DFT results

Calculations on the recoil ejection of Mo from the surface of initially adsorbate-free Mo(110) slab with Cl added at an areal density of 4.8 nm⁻² (θ = 0° kick along the outward normal to Mo, 9.989 eV, anchored by 10 Mo-Mo and 2 Mo-Cl bonds, 1.82 Å below the highest atom, 0.84 nm² cell, 0 K, single trajectory) with r2SCAN molecular dynamics yield a rise of the Mo (at 143.76 fs) of 3.50 Å, a rise of the Mo (at 192.88 fs) of 4.03 Å and a rise of the Mo (at 255.4 fs) of 4.53 Å.